Calculated properties

Q: What does r2SCAN with HSE06 band edges give for K at the Ba position (KBa) in BaIn2O4 (P2_1/c) (4e site at (0.08, 0.24, 0.44), most favorable growth conditions for the defect)?
A: The formation energy (charge +1, Fermi level at VBM) is 1.68 eV, the formation energy (charge 0, Fermi level at VBM) is 1.76 eV and the formation energy (charge -1, Fermi level at VBM) is 2.48 eV.

Q: What does r2SCAN+rVV10 with HSE06 band edges give for Li at the Mg position (LiMg) in MgHgCd2Se4 (I-42m) (under the most favorable growth conditions for the defect)?
A: The formation energy (charge +1, Fermi level at VBM) is 0.54 eV and the formation energy (charge -1, Fermi level at VBM) is 1.20 eV.